Computed values

A sheet of MoTe2 (P21/m) (2 layers) was studied in PBE, where its density of states within about 0.2 eV of the Fermi level equals 0.308 states/eV per atom.
A neutral vacancy on the selenium sublattice (next to 3 Ta) in TaSnSe4 (No. 164) (vs. pure elements, 24 atoms/cell) was studied in PET-OMat-S (machine-learned potential) (remark: doubtful: it includes the strain energy of another functional's geometry), where its formation energy equals 2.22 eV.